reaction Ru(C2H4)Cp(CO)2* → RuCp(CO)2* + C2H4* on Ru(10-15)
functional: optB88-vdW//rev-vdW-DF2
remark: this method puts whole depositions too far uphill
reaction energy (each species adsorbed separately): -0.92 eV

reaction Al(CH3CH(CH2)CH3)(Cp)* → Al(CH3CH(CH2)CH3)* + (Cp)* on Al-terminated RuAl(100)
functional: optB88-vdW//rev-vdW-DF2
remark: this method puts whole depositions too far uphill
reaction energy (each species adsorbed separately): 0.39 eV

CHNH* -> HCN* + H* on δ-Ni2Si(100) with Ni termination, in the b < a < c setting
functional: r2SCAN+rVV10//rev-vdW-DF2
remark: not checked against measurements
reaction energy (each species adsorbed separately): 0.41 eV

glassy SiO2, reaction Si-O + H2O → Si-OH + H-O of one molecule with one Si-O bond, attack on the Si of an SiO4 unit at one 1.61 Å bond chosen for a low saddle point, leaving O shared by 2 Si with a bridging angle of 132°
functional: rev-vdW-DF2 on r2SCAN+rVV10 geometries
remark: the same calculation in r2SCAN+rVV10 missed its lab check on reaction energies; a learned potential made the glass
reaction energy (from the free gas and the empty glass, negative if favourable): -0.39 eV

reaction CH3CNCH3* + O* → CH3NCCH2* + OH* on the Cu(111) surface
functional: optB88-vdW//rev-vdW-DF2
remark: not checked against measurements
reaction energy (each species adsorbed separately): 0.29 eV

hydroxylated (0001) surface of hexagonal La2O3 with 10.0 OH groups per nm², reaction O-H* + O-Hf(C5H5)(NMe2)2* → (O)2Hf(C5H5)(NMe2)* + HNMe2 (later ligand exchange; following O-H* + HfCp(NMe2)3 → O-Hf(C5H5)(NMe2)2* + HNMe2; the grafted Hf is bonded to one O and one OH of the surface), 1.20 nm² surface cell
functional: ωB97M-V//r2SCAN+rVV10
remark: not checked against measurements
reaction energy (to the separated products): 0.62 eV
reaction energy (to the separated products, at the best site found): 0.50 eV
reaction energy (to the adsorbed products, before desorption): -0.11 eV
desorption energy of the gaseous product: 0.73 eV

the reaction MoNCl* → MoCl* + N* on Mo/N-terminated β-Mo2N(001)
functional: rev-vdW-DF2
remark: this method puts whole depositions too far uphill
reaction energy (each species adsorbed separately): 0.42 eV

pristine Mo(110), reaction [C2H5O]* + MoO2Cl2 → Cl* + [C2H5O]MoO2Cl* at a full inhibitor layer of ethanol (bound by EtOH → C2H5O* + ½ H2; 5.9 per nm²), 1.54 nm² supercell
functional: rev-vdW-DF2//r2SCAN+rVV10
remark: not checked against measurements; other bonds change too
reaction energy (from the separated reactants to the adsorbed products): -2.87 eV

the reaction CCHCHC(C)CC* → CCHCHC(C)C* + C* on Ir(211)
functional: optB88-vdW//rev-vdW-DF2
remark: not checked against measurements
reaction energy (each species adsorbed separately): -0.15 eV

RhCl(CO)2 + H → Rh(CO)2 + HCl reaction with all species adsorbed on Al/Rh-terminated RhAl(110)
functional: r2SCAN+rVV10//rev-vdW-DF2
remark: this method puts whole depositions too far uphill
reaction energy (each species adsorbed separately): 0.99 eV

CH2* → CH* + H* step on the Si-terminated RhSi(011) slab (MnP prototype, axes b < a < c)
functional: r2SCAN+rVV10//rev-vdW-DF2
remark: not checked against measurements
reaction energy (each species adsorbed separately): 0.74 eV

decomposition of adsorbed CCCCC to adsorbed CCCC and adsorbed atomic carbon on Al-terminated Al3Ti(110)
functional: r2SCAN+rVV10//rev-vdW-DF2
remark: not checked against measurements
reaction energy (each species adsorbed separately): 0.78 eV

reaction Rh(Me-amd)* + O* → Rh* + CH3NC(CH3)(O)NCH3* on Rh(111), Me-amd: N,N'-dimethylacetamidinate
functional: optB88-vdW//rev-vdW-DF2
remark: this method puts whole depositions too far uphill
reaction energy (each species adsorbed separately): 1.09 eV

reaction NiCl2* + Si* → NiCl* + SiCl* on Si-terminated NiSi2(111)
functional: optB88-vdW//rev-vdW-DF2
remark: this method puts whole depositions too far uphill
reaction energy (each species adsorbed separately): -0.22 eV

organosilica glass (SiCOH) with equimolar CH3 and Si (model composition Si22C22O33H66), reaction Si-CH3 + H2O → Si-OH + CH4 of one molecule with one Si-CH3 bond, attack on Si bonded to 3 O and 1 C, cleaving one 1.84 Å bond to C that carries 3 H and 1 Si, at 111°, 111° and 112° to that bond, site chosen for low TS energy
functional: r2SCAN+rVV10
remark: this method missed its lab check on reaction energies; the glass is a bond-switching model
reaction energy (from the free gas and the empty glass, with the by-product removed to the gas, negative if favourable): -1.28 eV

AlH3(N(CH3)3)(ads) → AlH2(N(CH3)3)(ads) + H(ads) on Ni(111)
functional: optB88-vdW//rev-vdW-DF2
remark: this method puts whole depositions too far uphill
reaction energy (each species adsorbed separately): -0.24 eV

amorphous HfO2 with 6.7 OH per nm², reaction O-H* + SiMe3(NMe2) → O-SiMe3* + HNMe2 (SiMe3(NMe2) = (dimethylamino)trimethylsilane), 1.19 nm² cell
functional: rev-vdW-DF2//r2SCAN+rVV10
remark: not checked against measurements; one patch of a glass that a learned potential made
reaction energy (from the separated reactants to the adsorbed products): -0.98 eV

surface reaction cyclo[CH(SiCl2)CHCHCHCH]* → cyclo[CH(SiCl)CHCHCHCH]* + Cl* over the Si-terminated (10-12) plane of NbSi2
functional: optB88-vdW//rev-vdW-DF2
remark: not checked against measurements
reaction energy (each species adsorbed separately): -0.24 eV

otherwise H-terminated 4H-SiC(0001) with bilayer steps, reaction F* + H* → HF(g) (recombinative desorption) at an atom of a step's edge and the lower terrace's nearest (C-F and Si-H), 2.62 nm² surface cell
functional: r2SCAN+rVV10
remark: not checked against measurements
reaction energy (to the separated products): 2.05 eV
reaction energy (to the adsorbed products, before desorption): 1.76 eV
desorption energy of the gaseous product: 0.29 eV

CHNH* dissociation to HCN* and H* on Mo/Si-terminated t-MoSi2(110)
functional: optB88-vdW//rev-vdW-DF2
remark: not checked against measurements
reaction energy (each species adsorbed separately): 0.30 eV

otherwise clean Si(001)-2×1, with its top layer of Ge, reaction SiH2* → Si* + H2(g) (elimination from an adsorbed fragment; the group's H leaves with one of its own H atoms) bridging the two atoms of one dimer (Ge and Ge), 2.36 nm² cell
functional: rev-vdW-DF2//r2SCAN+rVV10
remark: not checked against measurements
reaction energy (to the separated products): 1.24 eV
reaction energy (to the adsorbed products, before desorption): 1.17 eV
desorption energy of the gaseous product: 0.07 eV

a-WO3 surface (4.1 OH nm⁻²) representing the native oxide of tungsten, reaction Hf(NO3)4 → Hf(NO3)3* + NO3*, 1.46 nm² supercell
functional: HSE06-D3(BJ)//r2SCAN+rVV10
remark: not checked against measurements; one patch of a glass that a learned potential made
reaction energy (from the separated reactants to the adsorbed products, with the surface annealed): -1.01 eV

SiHCl3* dissociation to SiCl3* + H* over Si-terminated TiSi(210) (lattice constants b < c < a)
functional: rev-vdW-DF2
remark: not checked against measurements
reaction energy (each species adsorbed separately): -0.38 eV

CHCCH* fragmentation step giving CHC* + CH* on an W(110) slab
functional: RPBE//rev-vdW-DF2
remark: not checked against measurements
reaction energy (each species adsorbed separately): -1.24 eV

H loss from Ta(NH2)* to give Ta(NH)* and H* on the N-terminated (10-11) facet of epsilon-TaN
functional: r2SCAN+rVV10//rev-vdW-DF2
remark: this method puts whole depositions too far uphill
reaction energy (each species adsorbed separately): -1.00 eV

a-Ta2O5 slab with 4.7 surface OH per nm², reaction Hf(MeCp)2Me2 → Hf(MeCp)2Me* + Me* (Hf(MeCp)2Me2 = dimethylbis(methylcyclopentadienyl)hafnium), 1.27 nm² supercell
functional: ωB97M-V//r2SCAN+rVV10
remark: not checked against measurements; one patch of a glass that a learned potential made; the slab has a lower form
reaction energy (from the separated reactants to the adsorbed products): -1.92 eV

reaction step ScI3* + Al(N(CH3)2)3* → ScI2* + Al(N(CH3)2)3I* on Al3Sc(111) with both Al and Sc in the terminating layer
functional: optB88-vdW//rev-vdW-DF2
remark: this method puts whole depositions too far uphill
reaction energy (each species adsorbed separately): 0.92 eV

splitting of chemisorbed C2H2 into adsorbed CHC and a hydrogen adatom on Si-terminated WSi2(112) with the tetragonal structure
functional: r2SCAN+rVV10//rev-vdW-DF2
remark: not checked against measurements
reaction energy (each species adsorbed separately): -0.39 eV

non-crystalline Si3N4 with 4.3 surface NH2 and 4.3 surface NH per square nanometer, reaction N-H* + Hf(NMe2)4 → N-Hf(NMe2)3* + HNMe2 (Hf(NMe2)4 = tetrakis(dimethylamido)hafnium) at a full inhibitor layer of HCOOH (bound by HCOOH + NH2* → CHO2* + NH3; 4.3 per nm²), less one molecule per cell,, 1.16 nm² supercell
functional: ωB97M-V//r2SCAN+rVV10
remark: not checked against measurements; its edge-sharing tetrahedra may be unusually reactive; one patch of a glass that a learned potential made; the slab has a lower form
reaction energy (from the separated reactants to the adsorbed products): -1.25 eV

elementary reaction Si3H8* → SiH3SiHSiH3* + H* on the Si-terminated (111) surface of C54-phase TiSi2 at a preadsorbed Cl coverage of 10.3 nm⁻², surface cell area 1.36 nm²
functional: RPBE//rev-vdW-DF2
remark: not checked against measurements; the surface itself rearranges; the layer rearranges into a lower form than its reference; an adsorbed state may be short-lived; it may split as it lands; the layer rearranges into a higher form than its reference, and a lower one may exist; the layer has a lower arrangement that the search missed; may include a further rebuilding of the surface
reaction energy (each species adsorbed separately): 0.87 eV

hydrogen transfer from CH3CH2C* to the Sc/Si-terminated ScSi(010) surface (c < a < b axis convention) to give CH3CHC* and H*
functional: RPBE//rev-vdW-DF2
remark: not checked against measurements; the program warned about an electronic state
reaction energy (each species adsorbed separately): 0.02 eV

reaction CH2OH* → CH2* + OH* on Al-terminated γ-TiAl(110)
functional: rev-vdW-DF2
remark: not checked against measurements
reaction energy (each species adsorbed separately): -1.86 eV